Simulation summary

Within HSE06+D3(BJ), an O vacancy near the interface of amorphous Al2O3 on monolayer MoS2 (3-coordinated site (all Al) in amorphous Al2O3, 4.4 Å away from interface 1) (remark: one site in one model; one charge is only metastable; not converged with the cell's size; this method missed its lab check) is found to have a thermodynamic charge transition level ε(+1/0) relative to the valence band maximum of monolayer MoS2 of 2.41 eV, a (+1/0) defect level below EC of 1L MoS2 of -0.29 eV, an ε(+1/0) − E_VBM, a-Al2O3 of 3.15 eV and an energy from the +1/0 transition level up to the amorphous Al2O3 CBM of 2.29 eV.
Oxygen-site carbon neighboring hafnium-site strontium (C_{O}–Sr_{Hf}) in baddeleyite-type hafnium oxide (ground-state structure at each charge state q) was studied in HSE06 (remark: the supercell may bias an open shell's anisotropy; not checked against measurements), where its lowest diagonal component of the elastic dipole tensor in its principal axes, for charge state -1 and a Fermi level at the valence band edge (positive if it swells the crystal) equals 12.1 eV, its P2 (principal elastic dipole components ordered P1 ≤ P2 ≤ P3, positive = expansive), q = -1, EF = E_VBM equals 23.5 eV and its elastic dipole tensor, max. principal value (q = -1, EF at VBM, > 0 for expansion) equals 31.9 eV.
Within r2SCAN+rVV10//rev-vdW-DF2, the reaction Ni(iPr-amd)2* → Ni(CH3CH(CH3)NC(CH2)NCH(CH3)CH3)(iPr-amd)* + H* on Ni/Si-terminated NiSi(111) precovered with 1.3 N(CH3)2 per nm² (1.54 nm² cell, iPr-amd: N,N'-diisopropylacetamidinate) (remark: the same calculation in rev-vdW-DF2 missed its lab check on clean surfaces' barriers; the layer rearranges into a higher form than its reference, and a lower one may exist) is found to have an energy barrier for the surface reaction from the adsorbed initial state of 1.17 eV.
Within r2SCAN+rVV10 + harmonic transition-state theory on rescaled r2SCAN geometries and vibrations, F migration by the interstitial mechanism in RuTi (space group Pm-3m) (under 1 bar of F2, as if the solution stayed dilute and no compound formed) (remark: not checked against measurements) is found to have a log10 P (permeability in atoms/m/s, T = 100 °C) of 0.3, a log10 P (permeability in atoms/m/s, T = 400 °C) of 8.1 and a log10 P (permeability in atoms/m/s, T = 800 °C) of 11.8.
Within r2SCAN, rocksalt-structured AlN with 25% of its cation sites taken by Be and 25% by Hf (0 GPa, Al24Be12Hf12N48 quasirandom supercell, single configuration) (remark: not checked against measurements) is found to have a lattice parameter a of 4.231 Å.
1L-ZrS2 on polar 1L-Al2Se3 (α-In2Se3 type) (ZrS2 (1×1) on the four-coordinate face of the polar monolayer (1×1), the latter strained to match and polarized toward the interface) was studied in optB86b-vdW (remark: not checked against measurements; rough, as the gap is nearly or fully closed), where its electrostatic potential step ΔV (upper minus lower vacuum) equals 0.860 V.
Within PBEsol, a single Zn adatom on bare α-Al2O3(0001) (remark: the same calculation in r2SCAN+rVV10 missed its lab check on metal adatoms) is found to have a ΔE_ads from the free atom (negative = exothermic) of -0.315 eV.
An O atom (bonded to 3 In at 2.00 to 2.11 Å) in amorphous In2O3 (defect-free, quenched sample 7) was studied in r2SCAN with semicore states (remark: such values missed their lab check; a learned potential made the glass), where its ¹⁷O quadrupolar coupling constant C_Q equals 5.22 MHz.
Within r2SCAN+rVV10//rev-vdW-DF2, the surface reaction cyclo[CCH(O)CH2CH2CCHCHCH](a) → CHCHCCH(O)CH2CH2CCH(a) on the Rh(100) facet (remark: the same calculation in rev-vdW-DF2 missed its lab check) is found to have an energy barrier for the surface reaction from the adsorbed initial state of 0.81 eV.
Within r2SCAN+rVV10//rev-vdW-DF2, the reaction Cu(dmap)* → Cu* + dmap* on Al/Cu-terminated θ-CuAl2(101) (dmap: 1-dimethylamino-2-propoxide) (remark: the same calculation in rev-vdW-DF2 missed its lab check) is found to have an energy barrier for the surface reaction from the adsorbed initial state of 0.52 eV.
Within HSE06-D3(BJ)//r2SCAN+rVV10, the reaction O-H* + WF6 → O-WF5* + HF (first ligand exchange) on GaAs(110) with OH on every surface Ga and H on every surface As, one per atom (periodic surface cell, 1.35 nm²) (remark: r2SCAN+rVV10 missed its lab check on barriers) is found to have an energy barrier measured from the adsorbed state of 0.99 eV, a transition state energy with respect to the isolated reactants of -0.09 eV, a reverse reaction barrier relative to the adsorbed product state of 1.61 eV and an overall energy barrier including desorption (largest rise from any state to a later one) of 0.99 eV.
Within G0W0@ωB97X-D3(BJ)//ωB97X-D3(BJ), gaseous WCl3Br2 (name: dibromotrichlorotungsten) (remark: not checked against measurements) is found to have an ionization energy of occupied level 7, counted from the highest, degenerate levels grouped of 11.7 eV, an ionization energy of occupied level 8, counted from the highest, degenerate levels grouped of 12.5 eV, an ionization energy of occupied level 9, counted from the highest, degenerate levels grouped of 13.0 eV, an ionization energy of occupied level 10, counted from the highest, degenerate levels grouped of 13.3 eV, an ionization energy of occupied level 11, counted from the highest, degenerate levels grouped of 13.5 eV and an ionization energy of occupied level 12, counted from the highest, degenerate levels grouped of 13.8 eV.
Substitutional antimony neighboring substitutional tellurium (Sb_{Si}–Te_{Si}) in diamond cubic silicon (net spin moment: 1 μB for charge +2, 0 μB for charge +1) was studied in DD-r2SCAN (remark: it has rearranged away from the named sites; the pair isn't bound at some charges), where its transition level ε(2+/+) measured from the VBM equals 0.28 eV and its transition level ε(2+/+) measured down from the CBM equals 0.87 eV.
Within rev-vdW-DF2, the reaction CH3OH* + F* → CH3O* + HF* on Ir(211) precovered with 12.8 F per nm² (1.09 nm² cell) (remark: the layer rearranges into a higher form than its reference, and a lower one may exist) is found to have a dTS(O-H), breaking bond of 1.93 Å, a H-F separation at the saddle point for the nascent bond of 0.97 Å, a modulus of the imaginary harmonic frequency of the transition structure on a rigid slab of 520 1/cm, a net adsorbate charge at the transition state from Bader analysis of -0.10 e and a ZPVE correction to the forward barrier height of -0.08 eV.
Within G0W0@ωB97X-D3(BJ)//ωB97X-D3(BJ), gaseous Hf(OEt)2 (name: diethoxohafnium) (remark: not checked against measurements) is found to have an ionization energy of occupied level 13, counted from the highest, degenerate levels grouped of 20.5 eV, an ionization energy of occupied level 14, counted from the highest, degenerate levels grouped of 24.0 eV and an ionization energy of occupied level 15, counted from the highest, degenerate levels grouped of 30.2 eV.
Nitrogen-site sulfur neighboring gallium-site tin (S_{N}–Sn_{Ga}) in α-gallium nitride (N↑ − N↓ equivalent to 0 μB at q = +2 and 1 μB at q = +1, higher-lying local minimum at q = +2) was studied in HSE06 (remark: the pair isn't bound at some charges; such values missed their lab check), where its Franck–Condon energy EFC in final charge state +2, from the ground-state geometry of initial charge state +1 equals 0.88 eV, its Huang–Rhys factor in charge state +2, starting from the geometry of charge state +1 equals 32, its effective harmonic phonon energy of the q = +2 potential energy curve in the +2/+1 configuration coordinate diagram equals 24 meV, its effective harmonic phonon energy of the q = +1 potential energy curve in the +2/+1 configuration coordinate diagram equals 24 meV and its full width at half maximum of the emission band at 0 K for hole capture at charge +1 equals 0.42 eV.
Sb migration by the interstitial mechanism in HfSiO4 (space group I41/amd) (path: the lowest for long-range travel along one line, charge +3) was studied in r2SCAN (remark: a rival form or path lies close; it may have changed its form; not checked against measurements), where its Em at +2% biaxial (001) in-plane strain equals 1.831 eV.
the aqueous oxidation of the Ge-H bond of GeH2(GeH3)-H (a cluster model of germanium) by H2O2 with HCl (3 further explicit waters, etchant at 1 mol/L, its parts already together, one-step oxidation) was studied in LC-ωPBE-D3(BJ)/SMD//B3LYP-D4 (remark: this method missed its lab check), where its Gibbs free energy of the reactant complex relative to the separated reactants at 25 °C equals 22.2 kJ/mol, its Gibbs free energy of the transition state (Ge–O and H–O formation, Ge–H and O–O cleavage) relative to the separated reactants at 25 °C equals 149.3 kJ/mol and its relative free energy of the product complex (PC) at 25 °C, with the sum of the isolated reactants set to zero equals -356.6 kJ/mol.
Within DD-RSH-CAM, oxygen-site boron (B_{O}) in argutite (germanium dioxide) (remark: the host's gap may be too wide) is found to have a transition level ε(3+/+) measured from the VBM of 4.03 eV and a transition level ε(3+/+) measured down from the CBM of 1.17 eV.
the transition state of the gas-phase protolysis TaCp(CO)4 + N2H4 → Ta(NH2NH)(CO)4 + CpH (on the S = 0 spin surface) was studied in ωB97X-D3(BJ), where its magnitude of ν_imag equals 1088 1/cm and its sum of Hirshfeld atomic charges Σq over the fragment from reactant 1 equals -0.16 e.
Within HSE06, gallium-site calcium (Ca_{Ga}) in monoclinic gallium oxide (charge +1, spin 1, on the Ga site with 6 O at a mean 2.00 Å, about C1 symmetry, nucleus: Ga with 4 O at 1.81 to 1.91 Å, 1.91 Å from the atom with the most spin) (remark: the isotropic part lacks core polarization) is found to have an A_iso(⁶⁹Ga) of -36.6 MHz and a dipolar hyperfine coupling T(⁶⁹Ga) (A∥ = A_iso + 2T) of 0.95 MHz.
Al_Hf near the a-HfO2/a-Al2O3 interface (6-coordinated site (all O) in amorphous HfO2, 5.5 Å away from interface 2) was studied in TASK (remark: one site in one model; the glass itself may hold the carrier; involves a charge at which the stack's own anions bond to each other; the same calculation in HSE06 missed its lab check), where its ε(+1/-1) − E_VBM, a-HfO2 equals 0.19 eV.
Within r2SCAN+rVV10//rev-vdW-DF2, the decomposition of adsorbed SiHN(C(CH3)(NCH3))(CH3) to adsorbed N,N'-dimethylacetamidinate and adsorbed SiH over the Co/Si-terminated (110) surface of CoSi2 (Me-amd: N,N'-dimethylacetamidinate) (remark: not checked against measurements) is found to have a reaction energy at infinite separation of the adsorbed species of -0.79 eV.
Within r2SCAN+rVV10, the reaction Hf(Me2amd)2* + F* + H(Me2amd)(g) → Hf(Me2amd)3* + HF(g) (Me2amd = N,N'-dimethylacetamidinate) at a top Hf atom (originally bonded to 6 F) on amorphous HfF4 (1.39 nm^2 surface supercell) (remark: not checked against measurements; a state may be metastable; one site of one small amorphous model) is found to have a reaction energy for uptake of the ligand of 1.10 eV.
The reaction Zr-O + HBr → Zr-Br + H-O of one molecule with one Zr-O bond in amorphous Zr2Al2O7 (at one 2.19 Å bond picked as typical, with the attacked Zr bonded to 7 O, and the leaving O to 1 Al and 3 Zr at angles of 101°, 105° and 114° to the bond, before the molecule comes) was studied in r2SCAN+rVV10 (remark: a learned potential made the glass), where its q_Bader(attacked Zr) equals 2.66 e and its atoms-in-molecules (AIM) net charge of the leaving oxygen equals -1.44 e.
A surface Ta atom (bonded to 2 H and 10 Ta; level with the adsorbate-free surface's top heavy atom; one of 2 alike) beside reacted GeH4 (split into GeH (on Ta) and 3 × H (on Ta)) on bare Ta(110) slab (θ = 0.81 nm⁻²) was studied in r2SCAN on r2SCAN+rVV10 geometries (remark: other products may be lower), where its ground-state Bader charge of Ta equals 0.32 e, its atoms-in-molecules (AIM) charge on Ta with the core vacancy present and its charge counted equals -0.39 e and its peak-to-peak variation of the initial-state tantalum 4f7/2 shift among like atoms equals 0.11 eV.
Within r2SCAN, a C dangling bond (backed by three Si) near the interface of SiO2 on the polar faces of 4H-SiC (model 2) (0.8 Å into the 4H-SiC from interface 2, the C face, (000-1), of 4H-SiC against SiO2, total charge 0, reaction: C• + H2 → C-H + H) (remark: one path at one site in one model; the same calculation in HSE06 missed its lab check) is found to have a reverse barrier of 0.12 eV.
Within transition-state theory with Eckart tunneling on ωB97M-V//ωB97X-D3(BJ), the exchange reaction BCl(CH3)2(g) + Al(CH3)3(g) → B(CH3)3(g) + Al(CH3)2Cl(g) (remark: not checked against measurements; overstated, as the saddle lies below the reactants) is found to have a log10 rate constant (cm3 molecule-1 s-1, 100 °C, high-P limit) of -13.2, a log10 rate constant (cm3 molecule-1 s-1, 200 °C, high-P limit) of -13.6, a log10 rate constant (cm3 molecule-1 s-1, 300 °C, high-P limit) of -13.8 and a log10 rate constant (cm3 molecule-1 s-1, 400 °C, high-P limit) of -13.9.
The etch step (*Ge)(*GeH)(*Si)Si(OH) + HF(g) → (*Ge)(*Si)SiF(OH) + *GeH2 (HF breaking the Si-Ge dimer bond) on (100)-oriented Si0.5Ge0.5 with every surface dimer passivated as Si–OH and Ge–H, on alternate sides of the dimer row (initial coordination shell of Si: O at 1.66 Å, Si at 2.36 Å, two Ge at 2.40 and 2.46 Å, rupture of the 2.46 Å bond, supercell area 1.22 nm²) was studied in transition-state theory on r2SCAN+rVV10 (remark: this method missed its lab check on barriers; one random arrangement of the alloy), where its log10 of the rate constant in s⁻¹ for reaction from the adsorbed state at 25 °C equals -14.1, its log10 of the rate constant in s⁻¹ for reaction from the adsorbed state at 250 °C equals -2.5 and its log10 of the rate constant in s⁻¹ for reaction from the adsorbed state at 600 °C equals 3.7.
Within r2SCAN, a N3≡Ga• dangling bond near the SiO2/Al0.25Ga0.75N polar-face interfaces (0.6 Å into the Al0.25Ga0.75N from interface 1, the metal face, (0001), of Al0.25Ga0.75N against SiO2, total charge 0, reaction: among the atoms of Ga• + H2S, a step that breaks Ga-O and S-H and forms Al-S, Ga-O and O-H) (remark: one path at one site in one model; a more direct path may be much lower; not checked against measurements) is found to have a TS energy referenced to the separated reactants, neutral dangling bond and gas-phase H2S of 0.73 eV.
Within RPBE on r2SCAN+rVV10 geometries, single Nb atom on suspended single-layer InSe with one V_Se in the top face (remark: not checked against measurements; the highest hop lies on one face, not in the crossing; assumes that the spin changes freely) is found to have a through-sheet diffusion barrier from the deepest site of 1.13 eV.
the gas-phase dissociative ionization e⁻ + Ti(SiH3)(NMe2)3 → Ti(NMe2)3 + SiH3⁺ + 2 e⁻ was studied in B2GP-PLYP-D3(BJ)//ωB97X-D3(BJ) (remark: not checked against measurements), where its 0 K thermochemical limit for the reaction equals 10.73 eV.